Nb3Pd2Cu (P4/mmm) by r²SCAN => minimum Nb–Cu interatomic distance 2.75 Å, Nb–Nb nearest-neighbor distance 2.78 Å, Pd–Pd nearest-neighbor distance 2.78 Å
La6Ge2Se3S (C2/m) by r²SCAN+rVV10 => minimum La–Ge interatomic distance 2.96 Å, minimum La–S interatomic distance 3.02 Å, minimum La–Se interatomic distance 3.10 Å
Ba₃In₂TeO₉ (P3̄m1) by r²SCAN => minimum Te–O interatomic distance 1.94 Å, minimum In–O interatomic distance 2.08 Å, minimum Ba–O interatomic distance 2.84 Å
K₂LiPbBr₅ (Cmc2₁) by r²SCAN+rVV10 => minimum Li–Br interatomic distance 2.43 Å, minimum Pb–Br interatomic distance 2.93 Å, minimum K–Br interatomic distance 3.23 Å
Tl₂GaNp₃O₁₂ (C2/m) by r²SCAN => minimum Np–O interatomic distance 1.90 Å, minimum Ga–O interatomic distance 1.95 Å, minimum Tl–O interatomic distance 2.85 Å
YSc2Ir (Pnma) by r²SCAN => minimum Sc–Ir interatomic distance 2.67 Å, minimum Y–Ir interatomic distance 2.73 Å
CsBa(O₂)₂ (I4₁/amd) by r²SCAN => O–O nearest-neighbor distance 1.38 Å, minimum Ba–O interatomic distance 2.59 Å, minimum Cs–O interatomic distance 3.03 Å
Fr₂Cu₃SnF₁₂ (R3̄m) by r²SCAN+U => minimum Cu–F interatomic distance 1.90 Å, minimum Sn–F interatomic distance 1.98 Å, minimum Fr–F interatomic distance 3.16 Å
Li3Pu2ZrS6 (C2/m) by r²SCAN => minimum Li–S interatomic distance 2.57 Å, minimum Zr–S interatomic distance 2.60 Å, minimum Pu–S interatomic distance 2.78 Å
Ca₄Ag₃ (R3̄m) by r²SCAN => minimum Ca–Ag interatomic distance 3.15 Å
Ti3Pd4Sb4 (Pm) by r²SCAN => minimum Pd–Sb interatomic distance 2.59 Å, minimum Ti–Sb interatomic distance 2.73 Å
CsAgH₂Cl₄ (I222) by r²SCAN+rVV10 => minimum H–Cl interatomic distance 1.56 Å, minimum Ag–Cl interatomic distance 2.60 Å, minimum Cs–Cl interatomic distance 3.47 Å
PdCu₃Ga₃ (P6₃/m) by r²SCAN => minimum Cu–Ga interatomic distance 2.54 Å, minimum Pd–Ga interatomic distance 2.70 Å
Ra₅SrSe₆ (C2/m) by r²SCAN+rVV10 => minimum Sr–Se interatomic distance 3.24 Å, minimum Ra–Se interatomic distance 3.35 Å
Ti₃CuAl₂N (Fd3̄m) by r²SCAN => minimum Ti–N interatomic distance 2.11 Å, minimum Cu–Al interatomic distance 2.47 Å
C10H11BrO2 (P21) by r²SCAN+rVV10 => minimum C–H interatomic distance 1.09 Å, minimum C–O interatomic distance 1.22 Å, C–C nearest-neighbor distance 1.34 Å, minimum C–Br interatomic distance 1.88 Å
Ca₂PdPtSn₄ (Amm2) by r²SCAN => minimum Pt–Sn interatomic distance 2.77 Å, minimum Pd–Sn interatomic distance 2.78 Å, minimum Ca–Pd interatomic distance 3.06 Å, minimum Ca–Pt interatomic distance 3.06 Å
Mn₂Pd₃O₈ (C2/m) by r²SCAN+U => minimum Pd–O interatomic distance 1.98 Å, minimum Mn–O interatomic distance 2.01 Å
TlPSeS2 (Immm) by r²SCAN+rVV10 => minimum P–S interatomic distance 1.98 Å, minimum P–Se interatomic distance 2.30 Å, minimum Tl–S interatomic distance 3.34 Å
MnI3 (C2/m) by r²SCAN+U+rVV10 => minimum Mn–I interatomic distance 2.81 Å
Ta₂NbGa (P4/mmm) by r²SCAN => minimum Ta–Ga interatomic distance 2.82 Å, minimum Ta–Nb interatomic distance 2.82 Å
ordered ScSb₀.₂₅As₀.₇₅ (Cmmm) by r²SCAN => minimum Sc–As interatomic distance 2.72 Å, minimum Sc–Sb interatomic distance 2.86 Å
CaHgSi (Cmcm) by r²SCAN => Si–Si nearest-neighbor distance 2.38 Å, minimum Hg–Si interatomic distance 2.78 Å, minimum Ca–Si interatomic distance 3.07 Å
Ba₂UTaS₆ (R3̄m) by r²SCAN+rVV10 => minimum Ta–S interatomic distance 2.42 Å, minimum U–S interatomic distance 2.58 Å, minimum Ba–S interatomic distance 3.36 Å